DFT results

a single Bi adatom on Rh(100) by r²SCAN+rVV10 (remark: the program warned about an electronic state) => shortest adatom–Rh bond length at the global-minimum site 2.72 Å, vertical adatom height in the most favourable adsorption site, referenced to the clean surface's outermost atom 1.95 Å, Bader charge at the lowest-energy site 0.42 e, unsigned Hirshfeld spin moment of the adatom in its ground-state adsorption site 0.00 μ_B